Computed values

Task: estimate the PBEsol result for a neutral interstitial Li atom in GeSi7 (#38) (Si-rich limit, 32-atom supercell).
Answer: energy of formation 0.10 eV

Q: What does PBE give for a neutral Nb-on-Ta antisite in TaNbO5 (#6) (28-atom host supercell, chemical potentials taken from the elemental phases) (remark: doubtful: it includes the strain energy of another functional's geometry)?
A: The energy of formation is 0.65 eV.

Task: estimate the MACE-MPA-0+D3(BJ) (machine-learned potential) result for a neutral vacancy on the O sublattice (site 4 of 5) in MgZn4O5 (#160) (30-atom host supercell, chemical potentials taken from the elemental phases).
Answer: energy of formation 4.32 eV

Task: estimate the MACE-MPA-0+D3(BJ) (machine-learned potential) result for a neutral vacancy on the In sublattice (site 3 of 4) in In4Ga3As7 (#8) (42-atom host supercell, chemical potentials taken from the elemental phases).
Answer: energy of formation 2.02 eV

Q: What does r2SCAN+rVV10 give for a neutral Te-on-Pt antisite in PtPdTe4 (#14) (24-atom host supercell, chemical potentials taken from the elemental phases) (remark: doubtful: it includes the strain energy of another functional's geometry)?
A: The energy of formation is 2.82 eV.

Task: estimate the PBE result for a neutral vacancy on the O sublattice (next to 2 Ti) in BaTiO3 (#6) (30-atom host supercell, chemical potentials taken from the elemental phases) (remark: doubtful: it includes the strain energy of another functional's geometry).
Answer: energy of formation 5.40 eV

Task: estimate the PBEsol result for a neutral vacancy on the Sb sublattice (8-fold site) in Hf2GaSb3 (#115) (24-atom host supercell, chemical potentials taken from the elemental phases).
Answer: energy of formation 2.42 eV

Q: What does PBE+D3(BJ) give for a neutral Sn vacancy in antiperovskite Ca3SnO (Pm-3m) (35-atom cell, from the pure elements) (remark: doubtful: it includes the strain energy of another functional's geometry)?
A: The energy of formation is 4.52 eV.

Task: estimate the PBEsol result for a neutral P-on-As antisite (site 4 of 4) in Ga4AlPAs4 (#8) (30-atom host supercell, chemical potentials taken from the elemental phases).
Answer: energy of formation -0.16 eV

Q: What does PET-OMat-S (machine-learned potential) give for a neutral Zr-on-Ti antisite (site 1 of 2) in ZrTi3O8 (#65) (48-atom host supercell, chemical potentials taken from the elemental phases)?
A: The energy of formation is -1.12 eV.

Task: estimate the MACE-MPA-0 (machine-learned potential) result for a neutral O vacancy in dolomite-type BaB2TiO6 (R-3) (30-atom cell, from the pure elements).
Answer: energy of formation 5.77 eV

Q: What does r2SCAN give for a neutral vacancy on the Ta sublattice (next to 6 P) in Ta2Nb2AsP3 (#8) (24-atom host supercell, chemical potentials taken from the elemental phases)?
A: The energy of formation is 4.32 eV.

Q: What does r2SCAN+D4 give for a neutral Sb interstitial in BiSb3S3Te3 (P1) (30-atom cell, from the pure elements) (remark: doubtful: it includes the strain energy of another functional's geometry)?
A: The energy of formation is 2.53 eV.

Task: estimate the PBE+D3 result for a neutral O interstitial in trigonal Se (P3221) (27-atom cell, from the pure elements) (remark: doubtful: it includes the strain energy of another functional's geometry).
Answer: energy of formation 0.11 eV

Task: estimate the PET-MAD-S 1.6+D3(BJ) (machine-learned potential) result for a neutral W interstitial in WMoS4 (#187) (24-atom host supercell, chemical potentials taken from the elemental phases).
Answer: energy of formation 1.70 eV

Task: estimate the PBEsol+D3(BJ) result for a neutral As vacancy in chalcopyrite ZnSiAs2 (I-42d) (32-atom cell, from the pure elements) (remark: doubtful: it includes the strain energy of another functional's geometry).
Answer: energy of formation 2.91 eV